Crystal & Space group & Case & Method & Theoretical band gap [eV] \\
\hline
Cu2GaBTe4 & I-4 & +1% uniaxial strain along [100], other dimensions held & HSE06 & 1.56 \\
RhBa$_4$AsBrCl & P2/m & +2% uniaxial strain along [010] & PBEsol0 & 1.93 \\